We ran r2SCAN on Sc₅Sb₄S(110) surface (I4/mmm) (11.4 Å thick) and found that its average DOS within approximately ±0.2 eV of the Fermi level is 0.256 states/eV per atom. When Ta₁₂Cr(10-11) surface (R-3m) (13.8 Å thick) is calculated with HSE06, the average DOS within approximately ±0.2 eV of the Fermi level is 0.589 states/eV per atom. When the (010) surface of CaLa2Ni4Ga2 (C2/m) (6.2 Å film) is calculated with r2SCAN, the average DOS within approximately ±0.2 eV of the Fermi level is 0.761 states/eV per atom. We ran optB88-vdW on Ca₃Ir₂Ge₄ (C2/m) and found that its average DOS within approximately ±0.2 eV of the Fermi level is 0.422 states/eV per atom. When a (110) surface slab of Ag₃Cu (roughly 8 Å in thickness, a {100} face of the cubic parent, outermost silver substituted with zinc) is calculated with r2SCAN (remark: doubtful), the average DOS within approximately ±0.2 eV of the Fermi level is 0.258 states/eV per atom. We ran HSE06 on ScAg₂Zn(110) surface (P4mm) (9.4 Å thick) and found that its average DOS within approximately ±0.2 eV of the Fermi level is 0.498 states/eV per atom. We ran HSE03 on the (110) surface of Hf2Pd2Au (Cmcm) (9.3 Å film) and found that its average DOS within approximately ±0.2 eV of the Fermi level is 0.451 states/eV per atom. When RuCo₃(10-10) surface (P-3m1) (4.4 Å thick) is calculated with PBEsol, the average DOS within approximately ±0.2 eV of the Fermi level is 1.237 states/eV per atom, the spin polarisation near the Fermi level is -47.55 % and the largest atomic spin magnetic moment is 1.845 μB. When TaRuSi(010) surface (Pnma) (3.8 Å thick) is calculated with BEEF-vdW, the average DOS within approximately ±0.2 eV of the Fermi level is 0.834 states/eV per atom. When Ti₂Nb₅Mo(100) surface (I4/mmm) (6.8 Å thick) is calculated with PBEsol, the average DOS within approximately ±0.2 eV of the Fermi level is 1.361 states/eV per atom. We ran r2SCAN on PdCuZnAl(110) surface (P4mm) (12.9 Å thick) (remark: doubtful) and found that its average DOS within approximately ±0.2 eV of the Fermi level is 0.299 states/eV per atom. When MnGaSi(110) surface (I4/mmm) (8.3 Å thick) is calculated with PBEsol, the average DOS within approximately ±0.2 eV of the Fermi level is 0.634 states/eV per atom, the spin polarisation near the Fermi level is -21.59 % and the largest atomic spin magnetic moment is 1.997 μB. When Nb₂CN(11-20) surface (P-6m2) (7.5 Å thick) is calculated with HSE06, the average DOS within approximately ±0.2 eV of the Fermi level is 0.431 states/eV per atom. When a (110) surface slab of K₂CuO₂ (~11 Å thick, indexed on the ordered crystal's axes) is calculated with PBEsol, the average DOS within approximately ±0.2 eV of the Fermi level is 0.848 states/eV per atom, the spin polarisation near the Fermi level is -99.84 % and the largest atomic spin magnetic moment is 0.408 μB. We ran r²SCAN+rVV10 on Ca₂RuSi₂ (C2/m) and found that its average DOS within approximately ±0.2 eV of the Fermi level is 0.482 states/eV per atom. When a (100) surface slab of Y₂RhSi₂ (~13 Å thick, indexed on the ordered crystal's axes) is calculated with N12, the average DOS within approximately ±0.2 eV of the Fermi level is 0.678 states/eV per atom. When the (100) surface of HfGeTe (P4/nmm) (9.6 Å film) is calculated with SOGGA, the average DOS within approximately ±0.2 eV of the Fermi level is 0.323 states/eV per atom. When BaCoNiP₂(100) surface (I-4m2) (7.6 Å thick) is calculated with r2SCAN, the average DOS within approximately ±0.2 eV of the Fermi level is 0.596 states/eV per atom. When YGa₃Al₂(11-20) surface (P-3m1) (9.0 Å thick) is calculated with r²SCAN+SOC (remark: doubtful), the average DOS within approximately ±0.2 eV of the Fermi level is 0.594 states/eV per atom. We ran r2SCAN on SrHgSn (P6₃mc) and found that its average DOS within approximately ±0.2 eV of the Fermi level is 0.134 states/eV per atom. We ran MS-PBEl on DyNiSb₂ (P4/nmm) and found that its average DOS within approximately ±0.2 eV of the Fermi level is 1.005 states/eV per atom, its spin polarisation near the Fermi level is -45.22 % and its largest atomic spin magnetic moment is 4.539 μB. When Ti₂GaC MAX phase(10-10) surface (5.3 Å thick) is calculated with LDA, the average DOS within approximately ±0.2 eV of the Fermi level is 0.951 states/eV per atom. We ran r2SCAN on Ti₂TaRu₆Al₃(10-10) surface (P-3m1) (3.7 Å thick) and found that its average DOS within approximately ±0.2 eV of the Fermi level is 0.854 states/eV per atom. We ran HSE06 on Cu₈Sn(001) surface (I4/mmm) (3.7 Å thick) and found that its average DOS within approximately ±0.2 eV of the Fermi level is 0.279 states/eV per atom. We ran r2SCAN on RhNi₃ (I4/mmm) and found that its average DOS within approximately ±0.2 eV of the Fermi level is 1.045 states/eV per atom, its mean carrier speed at the Fermi energy is 2.951 10⁵ m/s, its spin polarisation near the Fermi level is -65.44 % and its largest atomic spin magnetic moment is 0.856 μB. When MgZrPd₂(110) surface (P4/mmm) (9.1 Å thick) is calculated with LDA, the average DOS within approximately ±0.2 eV of the Fermi level is 0.640 states/eV per atom. We ran BEEF-vdW on ZrTiMo₂C₄(010) surface (C2/m) (7.7 Å thick) and found that its average DOS within approximately ±0.2 eV of the Fermi level is 0.608 states/eV per atom. We ran r2SCAN on SrPd₂Al(010) surface (Pmmn) (6.9 Å thick) (remark: doubtful) and found that its average DOS within approximately ±0.2 eV of the Fermi level is 0.347 states/eV per atom. When the (10-10) surface of Ni2Sn (P63/mmc) (11.0 Å film) is calculated with HISS, the average DOS within approximately ±0.2 eV of the Fermi level is 0.460 states/eV per atom. We ran HISS on Hf₂Zr₂VN₅ (C2/m) and found that its average DOS within approximately ±0.2 eV of the Fermi level is 0.285 states/eV per atom, its spin polarisation near the Fermi level is 23.55 % and its largest atomic spin magnetic moment is 2.183 μB. We ran OFR2 on IrPtNi2Al4 (I4mm) and found that its average DOS within approximately ±0.2 eV of the Fermi level is 0.456 states/eV per atom. We ran r²SCAN+rVV10 on Nb₂W₂Mo (Fmm2) and found that its average DOS within approximately ±0.2 eV of the Fermi level is 0.521 states/eV per atom.